Computed values

gas-phase dissociation Ru(allyl)I(CO)2⁻ → RuI(CO)2⁻ + allyl / ωB97M-V//ωB97X-D3(BJ) (remark: not checked against measurements) / dissociation energy at 0 K: 1.93 eV
gas-phase dissociation BMe2(NH3)⁺ → BMe(NH3) + CH3⁺ / ωB97M-V//ωB97X-D3(BJ) (remark: not checked against measurements) / dissociation energy at 0 K: 8.89 eV
MoOI2⁺ → MoI2⁺ + O (gas phase) / ωB97M-V//ωB97X-D3(BJ) (remark: not checked against measurements) / dissociation energy at 0 K: 5.90 eV
gas-phase dissociation Hf(MeCp)(NMe2)3⁺ → Hf(MeCp)(NMe2)2 + NMe2⁺ / ωB97M-V//ωB97X-D3(BJ) (remark: not checked against measurements; a ground state's spin is unsure; the ion is taken intact, though it has a lower isomer) / dissociation energy at 0 K: 6.03 eV
loss of F⁻ from gaseous TaOF3⁻ to give TaOF2 / ωB97M-V//ωB97X-D3(BJ) (remark: not checked against measurements) / dissociation energy at 0 K: 4.16 eV
gas-phase fragmentation of the GeBr2I⁻ anion to GeBrI⁻ and atomic bromine / ωB97M-V//ωB97X-D3(BJ) (remark: not checked against measurements) / dissociation energy at 0 K: 3.56 eV
the gas-phase dissociation ZrCl3(OiPr)⁻ → ZrCl3⁻ + OiPr / ωB97M-V//ωB97X-D3(BJ) (remark: not checked against measurements; a ground state's spin is unsure) / dissociation energy at 0 K: 4.67 eV
gas-phase dissociation Ti(OMe)3(SMe)⁺ → Ti(OMe)2(SMe)⁺ + OCH3 / ωB97M-V//ωB97X-D3(BJ) (remark: not checked against measurements) / dissociation energy at 0 K: 3.01 eV
gas-phase dissociation 1,2,4,5-C6H2F4⁻ → C6H2F3⁻ (SMILES Fc1[c]cc(F)c(F)c1) + F, parent molecule: 1,2,4,5-tetrafluorobenzene / ωB97M-V//ωB97X-D3(BJ) (remark: not checked against measurements; the ion is at best metastable) / dissociation energy at 0 K: 2.95 eV
gas-phase dissociation AuMe(N2)⁺ → Au(N2) + CH3⁺ / ωB97M-V//ωB97X-D3(BJ) (remark: not checked against measurements; a ligand is only loosely held, with no true bond) / dissociation energy at 0 K: 3.81 eV
gas-phase dissociation SnCl3(SMe)⁻ → SnCl2(SMe)⁻ + Cl / ωB97M-V//ωB97X-D3(BJ) (remark: not checked against measurements) / dissociation energy at 0 K: 2.07 eV
gas-phase dissociation BH(NMe2)2⁺ → BH(NMe2)⁺ + NMe2 / ωB97M-V//ωB97X-D3(BJ) (remark: not checked against measurements) / dissociation energy at 0 K: 3.39 eV
gas-phase dissociation ZrCl(OMe)⁺ → ZrCl + OCH3⁺ (rearranged) / ωB97M-V//ωB97X-D3(BJ) (remark: not checked against measurements; a ground state's spin is unsure) / dissociation energy at 0 K: 5.95 eV
the gas-phase dissociation BF3(NCMe)⁻ → BF2(NCMe) + F⁻, NCMe: acetonitrile / ωB97M-V//ωB97X-D3(BJ) (remark: not checked against measurements) / dissociation energy at 0 K: 3.21 eV
loss of H⁻ from gaseous RuH(PF3)⁻ to give Ru(PF3) / ωB97M-V//ωB97X-D3(BJ) (remark: not checked against measurements) / dissociation energy at 0 K: 3.37 eV
the gas-phase dissociation TiCl(NH2)⁻ → TiCl⁻ + NH2 / ωB97M-V//ωB97X-D3(BJ) (remark: not checked against measurements) / dissociation energy at 0 K: 3.74 eV
loss of F⁻ from gaseous ZrF2Cl⁻ to give ZrFCl / ωB97M-V//ωB97X-D3(BJ) (remark: not checked against measurements) / dissociation energy at 0 K: 4.72 eV
gas-phase dissociation CNMe⁻ (in loosely held pieces) → CN + CH3⁻, parent molecule: methyl isocyanide / ωB97M-V//ωB97X-D3(BJ) (remark: not checked against measurements; unsure, as CCSD(T) disagrees; the ion is at best metastable; a dipole-bound anion wouldn't show in this basis) / dissociation energy at 0 K: 4.27 eV
gas-phase fragmentation of the HfCl3Br⁻ anion to HfCl2Br⁻ and atomic chlorine / ωB97M-V//ωB97X-D3(BJ) (remark: not checked against measurements) / dissociation energy at 0 K: 5.10 eV
loss of O⁻ from gaseous BOI⁻ to give BI / ωB97M-V//ωB97X-D3(BJ) (remark: not checked against measurements) / dissociation energy at 0 K: 7.76 eV
loss of Br⁻ from gaseous CrOBr⁻ to give CrO / ωB97M-V//ωB97X-D3(BJ) (remark: not checked against measurements) / dissociation energy at 0 K: 2.45 eV
loss of Cl⁻ from gaseous GeCl(OH)2⁻ to give Ge(OH)2 / ωB97M-V//ωB97X-D3(BJ) (remark: not checked against measurements) / dissociation energy at 0 K: 1.33 eV
gas-phase dissociation SnMe⁻ → Sn⁻ + CH3 / ωB97M-V//ωB97X-D3(BJ) (remark: not checked against measurements) / dissociation energy at 0 K: 1.97 eV
the gas-phase dissociation AcOnBu⁻ (in loosely held pieces) → CH3CH2CH2CH2OCO + CH3⁻, parent molecule: butyl acetate / ωB97M-V//ωB97X-D3(BJ) (remark: not checked against measurements; the ion is at best metastable) / dissociation energy at 0 K: 3.75 eV